Calculated properties

With harmonic transition-state theory on RPBE//rev-vdW-DF2, we obtain for the cleavage of SiCl4* into SiCl3* and Cl* on the (111) face of Ni/Si-terminated NiSi predosed with 1.9 Me-amd per square nanometre (1.54 nm² cell, Me-amd: N,N'-dimethylacetamidinate) (remark: the search may have missed a lower arrangement of the layer; the saddle is mainly another motion than the bond's breaking; may be too fast, as any rise to the separated fragments isn't counted; the reactant is unbound in this method, so this means little) a lg(k_fwd/s⁻¹) at 200 °C of 5.2, a lg(k_fwd/s⁻¹) at 300 °C of 6.5 and a lg(k_fwd/s⁻¹) at 400 °C of 7.4. Calculations on a Ti–Lu defect pair (Ti_Hf–Lu_Hf) in monoclinic hafnium(IV) oxide (charge +2, spin 3/2, about C1 symmetry, nucleus: O with 1 Ti at 2.12 Å and 2 Hf at 2.24 to 2.29 Å, with the most spin) with r2SCAN on HSE06 geometries (remark: in a test radical the isotropic part was over 25% off the all-electron value) yield an isotropic ¹⁷O HFCC of -30.5 MHz and an A_dip(¹⁷O) (A∥ = A_iso + 2A_dip) of -37.8 MHz. With RPBE, we obtain for the asymmetric Σ17 61.9° (1 -5 5)/(-7 -1 1) GB in fluorite-type CoSi2 with interstitial O (site ranked 26 of 77 from the most stable by a learned potential, 0.99 solute atoms per nm²) (remark: not checked against measurements; may depend on the cell's size) an impurity segregation energy measured from its most stable position in bulk CoSi2 (negative if trapped) of -0.10 eV. With r2SCAN, we obtain for substitutional titanium on the hafnium site in a monoclinic HfO2(010) capacitor with two Mo(110) electrodes and 5.6 extra oxygen atoms per square nanometer (10.5 Å from the electrode's outer plane at interface 2, in the monoclinic HfO2, at a site bonded to 7 O, 9.4×10¹³ per cm²) (remark: one site in one model; a level is partly filled, so the charge isn't a whole one) a number of electrons the electrode gains from the defect, from Bader analysis of -0.15 and a Bader charge of the Ti atom of 2.24 e. Calculations on a Pt-on-Ti substitution in antiferrodistortive strontium titanium trioxide (charge -1, spin 1/2, about C1 symmetry, nucleus: O with 1 Ti at 1.88 Å, 1 Pt at 2.01 Å and 3 Sr at 2.63 to 2.90 Å, 2.01 Å from the atom with the most spin, mean of 2 alike) with r2SCAN on HSE06 geometries (remark: some of the distortion may be the host's own) yield a ¹⁷O quadrupolar coupling constant CQ of -5.39 MHz and a N↑ − N↓ in the atom's Voronoi cell of 0.011 electrons. Calculations on the step N2H4* → NH2NH* + H* on TMM-precovered Ru(0001) (2.0 TMM/nm²) (1.02 nm² cell, tmm: trimethylenemethane) with harmonic transition-state theory on optB88-vdW//rev-vdW-DF2 (remark: the same calculation in rev-vdW-DF2 missed its lab check on clean surfaces' barriers) yield a lg(k_fwd/s⁻¹) at 200 °C of 7.1, a lg(k_fwd/s⁻¹) at 300 °C of 8.2, a lg(k_fwd/s⁻¹) at 400 °C of 9.0 and a log10 of the backward rate constant in site⁻¹ s⁻¹ at 300 °C and unit coverages of 0.1. Calculations on (111) cleavage through a layer of interstitial He in iridium in Fm-3m (3.91 He per nm² or 1 per 4 primitive cells of the plane, neutral cell, cut between atomic planes 2.22 Å apart) with r2SCAN+rVV10 on r2SCAN geometries (remark: not checked against measurements) yield a change in rigid work of separation per He atom relative to the pure crystal of -3.62 eV, a σ_max of the rigid traction–separation curve (estimated at the r²SCAN peak position) of 24.8 GPa and a relative change in peak traction compared with the pure crystal, estimated at the r2SCAN peak opening of -45.0 %. With HISS, we obtain for O interstitial in 3:2:1 (In:Ga:Zn) amorphous In-Ga-Zn oxide (at a site where it rests at charge 0 as a peroxide ion, with O bonded to In at 2.11 Å, In at 2.34 Å, In at 2.56 Å, and O bonded to In at 2.17 Å, In at 2.26 Å, In at 2.31 Å) (remark: a learned potential made the glass; not checked against measurements, and a related check on crystals missed; a single hole may be bound too weakly; one site in one model; a lower form exists; includes a lasting rearrangement of the glass) an effective Hubbard correlation energy U of the defect of -0.75 eV. With r2SCAN, we obtain for an O atom (bonded to 3 In; 2.84 Å from the defect) at an O vacancy (charge 0; the missing O was bonded to 4 In; nearest metals In at 1.5 Å, In at 2.2 Å, In at 2.2 Å, In at 2.5 Å and In at 3.7 Å) in amorphous In-Ga mixed oxide with a molar In-to-Ga ratio of 3:1 (remark: such values missed their lab check; a learned potential made the glass) a NQCC C_Q for ¹⁷O of 5.13 MHz and an electric-field-gradient (EFG) asymmetry η of 0.19. With ωB97M-V//ωB97X-D3(BJ), we obtain for the gas-phase dissociative electron attachment e⁻ + Se(NH2)(OtBu) → Se(OtBu) + NH2⁻ (remark: not checked against measurements) a 0 K thermochemical threshold energy of 1.87 eV. Calculations on a Zn atom (bonded to 4 O; 3.94 Å from the defect) at an O vacancy (charge +2; the missing O was bonded to 1 In and 2 Ga; nearest metals Ga at 1.7 Å, Ga at 2.2 Å, In at 2.3 Å, Zn at 3.1 Å and In at 3.3 Å) in amorphous In-Ga-Zn oxide (In:Ga:Zn = 2:1:1) with r2SCAN (remark: not checked against measurements; a learned potential made the glass; includes a lasting rearrangement of the glass; without the cell's charged background, about 0.2 eV higher per unit of positive charge; with the core hole its sign may differ) yield a Zn 1s XPS binding energy shift (initial-state approximation) referenced to the mean of all Zn sites in the defect-free film of 0.00 eV and an initial-state Zn 1s core-level binding energy shift relative to the same atom in the defect-free structure of 0.22 eV. Calculations on an O atom (bonded to 2 Ga and 1 Zn at 1.85 to 2.02 Å) in amorphous Ga-Zn mixed oxide with a molar Ga-to-Zn ratio of 2:1 (defect-free, quenched sample 6) with r2SCAN with semicore states (remark: such values missed their lab check; a learned potential made the glass) yield a NQCC C_Q for ¹⁷O of 5.31 MHz. Calculations on an O atom (bonded to 3 In and 1 Ga; 3.39 Å from the defect) at interstitial H (charge +1; as a hydroxyl; nearest metals Ga at 2.3 Å, Ga at 2.6 Å, In at 2.7 Å, Zn at 3.2 Å and In at 3.2 Å) in amorphous In-Ga-Zn oxide (In:Ga:Zn = 4:1:1) with r2SCAN (remark: not checked against measurements; a learned potential made the glass; without the cell's charged background, about 0.2 eV higher per unit of positive charge; with the core hole its sign may differ) yield an O 1s XPS binding energy shift (initial-state approximation) referenced to the mean of all O sites in the defect-free film of 0.24 eV and an initial-state O 1s core-level binding energy shift relative to the same atom in the defect-free structure of -0.01 eV. With RPBE, we obtain for carborundum in P63mc (wurtzite structure, in shear on (0001) along [2-1-10], other stresses relaxed) a true shear stress at a shear strain of 1.4% of 2.10 GPa, a true shear stress at a shear strain of 3.5% of 5.22 GPa, a true shear stress at a shear strain of 7% of 10.3 GPa, a true shear stress at a shear strain of 10.5% of 15.1 GPa, a true shear stress at a shear strain of 14% of 19.4 GPa and a true shear stress at a shear strain of 17.5% of 23.3 GPa. Calculations on AlH2F + H2 → AlH3 + HF (gas-phase protonolysis) with collision-limit rate theory on r2SCAN-D4//ωB97X-D3(BJ) (remark: the same calculation in ωB97M-V missed its lab check on rates; no saddle was found, and the real rate may be far lower) yield a log10 k∞ at 100 °C (upper limit, k∞ in cm³ molecule⁻¹ s⁻¹) of -34.6, a log10 k∞ at 200 °C (upper limit, k∞ in cm³ molecule⁻¹ s⁻¹) of -29.1, a log10 k∞ at 300 °C (upper limit, k∞ in cm³ molecule⁻¹ s⁻¹) of -25.5 and a log10 k∞ at 400 °C (upper limit, k∞ in cm³ molecule⁻¹ s⁻¹) of -23.0. Calculations on atomic H adsorbed on Si-terminated Mo3Si(110) precovered with 8.9 Si per nm² (1.35 nm² cell) with rev-vdW-DF2 yield a Bader charge on the adsorbate (net) of -0.60 e, an adsorbate-induced work function change of -0.10 eV and a largest harmonic frequency of the adsorbed species of 2068 cm^-1. With PBE0-D3(BJ) on r2SCAN+rVV10 geometries, we obtain for the reaction Si-N + HCl → Si-Cl + H-N of one molecule with one Si-N bond in amorphous Si4O5N2 network (at one 1.73 Å bond picked as typical, with the attacked Si bonded to 2 O and 2 N, and the leaving N to 3 Si at angles of 107° and 129° to the bond) (remark: a learned potential made the glass) a calculated supercell bandgap at the Γ point prior to insertion of the molecule of 6.73 eV and a calculated HOMO–LUMO gap of the reactant-complex cell at Γ of 6.75 eV. Calculations on vacancy-assisted Cr migration in niobium disilicide in P6222 (on Nb's site, paired with a vacancy of Nb, rich limits set by the pure elements or spontaneous vacancies, ignoring other compounds) with r2SCAN (remark: this method missed its lab check; an upper bound; diffusion in real samples may be far faster) yield a Nb-rich activation energy for diffusion via equilibrium vacancies of 8.71 eV and a Si-rich activation energy for diffusion via equilibrium vacancies of 7.11 eV. Calculations on diffusion of the interstitial H along the Σ7 (321)[-111] symmetric tilt grain boundary in CsCl-type NiAl with RPBE (remark: not checked against measurements) yield a barrier height for diffusive migration along [-111] of 0.35 eV, a barrier height for diffusive migration along [1-45] of 0.71 eV, a minimum migration barrier over directions, relative to the bulk value of -0.15 eV and a migration barrier in the easiest direction minus the bulk's, plus the segregation energy of -0.62 eV. Calculations on a Ga–B defect pair (Ga_Si–B_Si) in diamond cubic elemental silicon in Fd-3m (net spin 0 μB at charge 0 and 1 μB at charge -1) with HISS (remark: the spin is unsure; other motions may carry the capture; such barriers missed their lab check, and real ones can be far lower) yield an activation barrier for capture of an electron at charge 0, Marcus model of 0.19 eV. Calculations on an In atom (bonded to 6 O; 2.61 Å from the defect) at interstitial H (charge -1; as a hydroxyl; nearest metals Zn at 2.5 Å, In at 2.6 Å, In at 2.7 Å, In at 2.7 Å and In at 2.7 Å) in InGaZnO4 (amorphous, quench rate = 3 K/ps) with r2SCAN (remark: such values missed their lab check, which had only other elements; a learned potential made the glass; metals trap two of the electrons, and in HSE06 such forms are almost never as stable as charge +1; includes a lasting rearrangement of the glass; the sign means little, as η is near 1) yield a quadrupole coupling constant C_Q of ¹¹⁵In of -160 MHz and an electric-field-gradient (EFG) asymmetry η of 0.91. Calculations on the band of the rock of NH2 bonded to Ga (the lower in wavenumber of 2 such; one mode per cell) at the reacting site after the step N-H* + HfCl4 → N-HfCl3* + HCl on GaN(10-10) slab with a single H adsorbed on every top-layer N and a single NH2 on every top-layer Ga (1.0 nm² cell) with rev-vdW-DF2 (remark: not checked against measurements; the product may have lower forms) yield an infrared band strength per cell for out-of-plane polarisation of 0.3 km/mol. With r2SCAN+rVV10, we obtain for an I atom (bonded to 3 Rh of the surface) of reacted TiI4 (split into I3Ti (on Rh) and I (on Rh)) on clean Rh(111) (coverage 1.01 per nm²) (remark: other products may be lower) a minimum I–Rh bond distance to the substrate of 2.64 angstrom, an I-Rh bond length to surface (max) of 2.69 angstrom and a vertical distance above the highest heavy atom of the adsorbate-free surface of 2.2 angstrom. With HSE06, we obtain for an Au-on-Al substitution in sapphire (aluminum(III) oxide) (net spin 1 μB at charge +1 and 2 μB at charge 0) (remark: such values missed their lab check) a lattice relaxation energy in charge state +1, starting from the relaxed structure of charge state 0 of 1.32 eV, a Huang–Rhys factor in charge state +1, starting from the geometry of charge state 0 of 22, an effective vibrational quantum ħΩ at charge +1 along the generalized coordinate Q between charge states +1 and 0 of 51 meV, a lattice relaxation energy in charge state 0, starting from the relaxed structure of charge state +1 of 1.48 eV, a Huang–Rhys factor in charge state 0, starting from the geometry of charge state +1 of 25 and an effective vibrational quantum ħΩ at charge 0 along the generalized coordinate Q between charge states +1 and 0 of 50 meV. With r2SCAN, we obtain for an Y–N defect pair (Y_Hf–N_O) in ordered Hf0.5Zr0.5O2 in Pc (polar orthorhombic phase, Hf and Zr in alternate (001) planes, charge +3, at a 3-fold site of O, C1 symmetry, atom: the defect's N, with 2 O, 2 Zr and 1 Y as neighbours) an Einstein wavenumber ν̃_E in the stiffest direction with the remaining atoms held fixed of 897 cm^-1, a middle principal Einstein frequency of the atom with the rest of the lattice held fixed of 795 cm^-1 and a ν̃_E (softest axis, all other atoms fixed) of 436 cm^-1. Calculations on SiH3Cl(a) → SiH2Cl(a) + H(a) on Si-terminated TaSi2(10-12) predosed to a coverage of 6.5 I atoms/nm² (1.53 nm² cell) with rev-vdW-DF2 (remark: the barrier may be far too high, as the path may not begin at the reactant's lowest pose; the surface itself rearranges; the layer rearranges into a higher form than its reference, and a lower one may exist; the search may have missed a lower arrangement of the layer; getting through the layer probably has a higher barrier) yield a length of the breaking Si-H bond in the transition state of 1.95 angstrom, a modulus of the imaginary harmonic frequency of the transition structure on a rigid slab of 255 cm^-1, a net atomic Bader charges summed over the adsorbate in the transition state of -0.48 e and a ΔZPE‡ (forward) of -0.06 eV. With HSE06, we obtain for a vacancy–Na defect pair (V_Mg–Na_Mg) in periclase (magnesium monoxide) (charge 0, spin 3/2, about Cs symmetry, nucleus: Na with 6 O at 2.21 to 2.25 Å, part of the defect, 2.25 Å from the atom with the most spin) (remark: the isotropic part lacks core polarization) a ²³Na A-tensor eigenvalue with the smallest absolute value of -1.28 MHz, a ²³Na HFC principal value Ai (middle in magnitude) of -2.04 MHz and an A(²³Na) principal component of largest magnitude of -3.23 MHz. With rev-vdW-DF2//r2SCAN+rVV10, we obtain for the reaction O-Co(iPr-amd)* + N2H4 → O-Co(NHNH2)* + HiPr-amd (co-reactant's ligand exchange; following O-H* + Co(iPr-amd)2 → O-Co(iPr-amd)* + HiPr-amd; the grafted Co is bonded to one O and one OH of the surface; iPr-amd = N,N'-diisopropylacetamidinato) on α-cristobalite SiO2(101) terminated by 4.9 non-geminal single silanol groups per nm² (1.63 nm² cell) (remark: not checked against measurements; the reference surface isn't in its lowest form; the reference surface relaxed to a lower form) a reactant adsorption energy (negative if bound) of -1.25 eV, a reaction energy after desorption of the gaseous product, relative to the separated reactants of 0.37 eV, an overall reaction energy at the best site found, separated reactants to separated products of 0.28 eV, a reaction energy from separated reactants to adsorbed products, before desorption of -1.20 eV and a desorption energy E_des (gaseous product) of 1.57 eV. With binary-encounter-Bethe (BEB) theory on Hartree-Fock orbitals with an ωB97M-V threshold, we obtain for gaseous SiH3(nBu) (name: butylsilane) (remark: this method missed its lab check) a peak value of the total electron ionisation cross-section Q_ion of 14.9 Å². Calculations on an O atom (in ClMoO2; bonded to Mo, and to Ag of the surface) of the adsorbed product of the step MoO2Cl2 → MoO2Cl* + Cl* on clean Ag(111) (coverage 0.87 per nm²) with r2SCAN ΔSCF on r2SCAN+rVV10 geometries (remark: not checked against measurements; the product may have lower forms) yield an O 1s binding energy shift relative to O bonded to Mo in gas-phase MoO2Cl2 (work function of the adsorbate-free surface added) of -3.97 eV, an O 1s BE shift, initial-state part (adsorbate-free surface WF added, reference: O bonded to Mo in gas-phase MoO2Cl2) of -0.85 eV and an electronic relaxation part of the work-function-corrected oxygen 1s XPS shift vs. O attached to Mo in MoO2Cl2 vapour (Φ of the adsorbate-free surface added) of -3.12 eV. Calculations on a C_3≡Si• defect near the interface of SiO2 on the polar faces of 4H-SiC (0.8 Å into the 4H-SiC from interface 1, the Si face, (0001), of 4H-SiC against SiO2, total charge 0, reaction: Si-F + H2O → Si-OH + HF) with HSE06 (remark: one path at one site in one model; the bonds that change differ from those named; not checked against measurements) yield a forward energy barrier of 2.67 eV, an activation energy for the reverse reaction, Ea,r of 2.27 eV and a reaction energy ΔEr (EFS − EIS) of 0.39 eV. With r2SCAN+rVV10, we obtain for a neutral Ca atom on Al's site in clean AlN (10-10) (1.23 nm² cell) (remark: includes a rearrangement of the surface) an average Ca–host bond length in the topmost atomic layer of 2.39 angstrom, a mean distance from Ca in the second atomic layer to its bonded host neighbours of 2.38 angstrom, an average calcium–host bond length (calcium in the third atomic layer) of 2.38 angstrom and a mean Ca–host nearest-neighbor distance in the fourth atomic layer of 2.36 angstrom.